A gain peak (mostly the rock of CH3 bonded to N; the lower in wavenumber of 2 such) in the infrared difference spectrum (after less before, reacting groups only, field normal to the surface, 20 cm-1 line width) of the step Hf(NEtMe)4 → Hf(NEtMe)3* + NEtMe* on clean germanium (100) surface with p(2×2) dimer buckling (1.3 nm² surface cell) was studied in r²SCAN+rVV10 (remark: the product may have lower forms), where its harmonic vibrational wavenumber ν̃ equals 1161 1/cm. Within r2SCAN meta-GGA, the Iᵢ defect in AlN₂Ti (space group I4₁/amd, no. 141) (metastable kick-out configuration, I on an N site with that N pushed out, coordinated by 3 Al, 3 Ti and 11 N, N relaxed off-lattice, 0.10 Å from nearest ideal N site) is found to have an energy quantum of the softest of the three localised iodine vibrations with the host held fixed of 26 meV, a ħω_2 of I in the frozen host (ω1 ≤ ω2 ≤ ω3) of 30 meV and a highest vibrational mode energy ħω of I (host atoms fixed) of 34 meV. the acidic hydrolysis of the Si-Si bond of Si(SiH₃)₂F-SiH₃ (Si cluster model) by H₃O⁺(aq) (3 additional explicit water molecules, 1 M etchant, associative mechanism) was studied in ωB97M-V/SMD//B3LYP-D4 (remark: this method missed its lab check; probably too high, as the hydronium must stay beside the bond), where its activation free energy at 25 °C (largest rise from the reactants or any earlier minimum) equals 166.4 kJ mol⁻¹, its log10 of the pseudo-first-order Eyring rate constant per bond in s⁻¹ at 25 °C and 1 mol/L etchant equals -16.4 and its log_10 of the second-order transition-state theory rate constant per bond in M⁻¹ s⁻¹ (25 °C, dilute limit) equals -16.4. The Oᵢ–Zr_Y pair in C-type yttrium oxide (lowest formation energy configuration for each q) was studied in r2SCAN meta-GGA (remark: not checked against measurements), where its minimum eigenvalue of the elastic dipole tensor P(q = -1), electron chemical potential at the VBM (positive for a defect that expands the host) equals -2.2 eV, its median eigenvalue of Pij for q = -1 and EF = Ev (positive = lattice expansion) equals 1.2 eV and its highest elastic dipole principal value for the defect with charge -1, Fermi level at the top of the valence band (expansion positive) equals 3.3 eV. Within DD-RSH-CAM, a vanadium-on-Mo substitution in 2H-molybdenum diselenide (space group P6₃/mmc, no. 194) (remark: not converged with the cell's size; this method missed its lab check on levels) is found to have a ZPL (e⁻ capture at q = 0) of 1.10 eV, a relaxation energy E_rel (electron capture, initial charge 0) of 0.01 eV, an emission peak energy for radiative electron capture in charge state 0 of 1.08 eV and a PL FWHM (300 K, electron capture, initial charge 0) of 0.06 eV. Within r²SCAN+rVV10, perovskite BaTiO₃ with 4 Ba replaced by La and 4 Ti by Sc in a supercell of 8 formula units (one SQS realization, σ = 0, space group Cc) (remark: not checked against measurements) is found to have a fractional contribution of oxygen to the valence band edge of 0.94, a proportion of the conduction band edge derived from titanium states of 0.82 and a proportion of the conduction band edge derived from oxygen states of 0.10. A Ta atom (bonded to 4 N, and to O of the surface) of intact adsorbed Ta(NtBu)(NMe2)3 on α-Al₂O₃ (0001) (hydroxylated, bridging OH: 15.3 nm⁻²) (adsorbed at an areal density of 0.73/nm²) was studied in PBEsol ΔSCF on r²SCAN+rVV10 geometries (remark: its lab check passed, but had no case like this; its calibration, in a metal, may not carry over; less sure for a transition metal in a compound), where its EB(Ta 4f7/2) (adsorbate-free surface E_vac = 0, calibrated to one experimental line) equals 28.08 eV. A Zn atom (neighbours O at 1.92, 1.93, 1.97 and 1.99 Å; nearest metal Ga at 3.14 Å; 2.4 Å from the defect) at interstitial H (charge +1; as a hydroxyl; nearest metals Zn at 2.4 Å, Ga at 2.4 Å, Zn at 2.6 Å, In at 2.7 Å and Ga at 3.3 Å) in amorphous In-Ga-Zn oxide (In:Ga:Zn = 1:1:4) was studied in HSE06 on r²SCAN geometries (remark: such values missed their lab check; a learned potential made the glass; includes a lasting rearrangement of the glass), where its ⁶⁷Zn quadrupolar coupling constant C_Q equals -10.1 MHz and its quadrupole asymmetry parameter η equals 0.21.